Calculated properties

LAK on r2SCAN geometries predicts that an O atom (bonded to 3 Ga and 1 Zn; to 3 Ga without the defect; 3.27 Å from the defect) at interstitial H (charge +1; as a hydroxyl; nearest metals Zn at 2.5 Å, Ga at 2.5 Å, Zn at 2.5 Å, Zn at 2.6 Å and Ga at 2.8 Å) in Ga-Zn-O in the amorphous phase (Ga:Zn at. ratio 1:1) (remark: such values missed their lab check; a learned potential made the glass; includes a lasting rearrangement of the glass; the sign means little, as η is near 1) has a quadrupole coupling C_Q of ¹⁷O of -3.18 MHz.